Task: estimate the HSE06 on r²SCAN geometries result for an O atom (bonded to 2 In and 1 Zn; 3.00 Å from the defect) at interstitial H (charge -1; as H on metal; nearest metals Zn at 1.7 Å, In at 1.8 Å, Zn at 2.9 Å, In at 3.2 Å and Ga at 3.3 Å) in a-InGaZnO4 at a low density of 4.75 g/cm³ (remark: such values missed their lab check; a learned potential made the glass; usually not the lowest form at this charge).
Answer: quadrupole coupling C_Q of ¹⁷O -3.99 MHz